First-principles data

cubic intermetallic BaSrMgGa in F-43m, #216 by DFT (r2SCAN) → unscreened plasma energy of free electrons 3.77 eV, lowest plasmon 9.38 eV, plasmonic quality −ε1/ε2 at 633 nm 0.31, sunlight absorbed by an opaque piece 39 %, daylight through a 10 nm film 28 %, mean interband ε2 from 800 to 2500 nm 26
Ti4TaNb2 in P-1 by DFT (r2SCAN) → unscreened plasma energy of free electrons 3.65 eV, least unscreened plasma energy over polarisations 3.45 eV, lowest plasmon 18.86 eV, plasmonic quality −ε1/ε2 at 633 nm 0.25, sunlight absorbed by an opaque piece 36 %, daylight through a 10 nm film 26 %
orthorhombic PdGe2 (palladium germanide) in Pnnm, #58 by DFT (r2SCAN) → unscreened plasma energy of free electrons 5.30 eV, least unscreened plasma energy over polarisations 4.52 eV, lowest plasmon 16.66 eV, sunlight absorbed by an opaque piece 42 %, daylight through a 10 nm film 18 %, width of hyperbolic range 0.00 eV
tetragonal intermetallic Ag4AlSn in P4/mmm, #123 by DFT (r2SCAN) → unscreened plasma energy of free electrons 6.17 eV, least unscreened plasma energy over polarisations 4.95 eV, lowest plasmon 10.52 eV, plasmonic quality −ε1/ε2 at 633 nm 0.85, sunlight absorbed by an opaque piece 24 %, daylight through a 10 nm film 18 %
trigonal intermetallic Sc2Rh3Zn in P-3m1, #164 by DFT (r2SCAN) → unscreened plasma energy of free electrons 4.58 eV, least unscreened plasma energy over polarisations 4.43 eV, lowest plasmon 12.26 eV, plasmonic quality −ε1/ε2 at 633 nm 0.21, sunlight absorbed by an opaque piece 43 %, daylight through a 10 nm film 31 %
orthorhombic intermetallic VRuIrPt in Pmmm, #47 by DFT (r2SCAN) → unscreened plasma energy of free electrons 5.45 eV, least unscreened plasma energy over polarisations 5.10 eV, plasmonic quality −ε1/ε2 at 633 nm 0.04, sunlight absorbed by an opaque piece 30 %, daylight through a 10 nm film 7 %, width of hyperbolic range 0.00 eV
monoclinic Hf6GeAs3P2 in C2/m, #12 by DFT (r2SCAN) → unscreened plasma energy of free electrons 3.92 eV, least unscreened plasma energy over polarisations 2.81 eV, lowest plasmon 19.45 eV, sunlight absorbed by an opaque piece 46 %, daylight through a 10 nm film 31 %, width of hyperbolic range 0.00 eV
tetragonal intermetallic CrNi9In2 in P4/mmm, #123 by DFT (r2SCAN) → unscreened plasma energy of free electrons 2.78 eV, least unscreened plasma energy over polarisations 2.28 eV, lowest plasmon 12.51 eV, plasmonic quality −ε1/ε2 at 633 nm 0.65, sunlight absorbed by an opaque piece 31 %, daylight through a 10 nm film 22 %
ScHfNi2 in Fm-3m by DFT (r2SCAN) → unscreened plasma energy of free electrons 5.93 eV, lowest plasmon 13.78 eV, sunlight absorbed by an opaque piece 43 %, daylight through a 10 nm film 39 %, mean interband ε2 from 800 to 2500 nm 14
TiPd5Cu2 in I4/mmm by DFT (r2SCAN) → unscreened plasma energy of free electrons 2.71 eV, least unscreened plasma energy over polarisations 2.42 eV, lowest plasmon 8.28 eV, plasmonic quality −ε1/ε2 at 633 nm 0.22, sunlight absorbed by an opaque piece 33 %, daylight through a 10 nm film 13 %
monoclinic intermetallic PtIn2 in C2/m, #12 by DFT (r2SCAN) → unscreened plasma energy of free electrons 5.44 eV, least unscreened plasma energy over polarisations 4.49 eV, lowest plasmon 12.65 eV, plasmonic quality −ε1/ε2 at 633 nm 0.23, sunlight absorbed by an opaque piece 35 %, daylight through a 10 nm film 22 %
tetragonal Ni6AlSi (nickel aluminum silicide) in P4/mmm, #123 by DFT (r2SCAN) → unscreened plasma energy of free electrons 4.52 eV, least unscreened plasma energy over polarisations 3.74 eV, lowest plasmon 19.44 eV, plasmonic quality −ε1/ε2 at 633 nm 0.48, sunlight absorbed by an opaque piece 36 %, daylight through a 10 nm film 26 %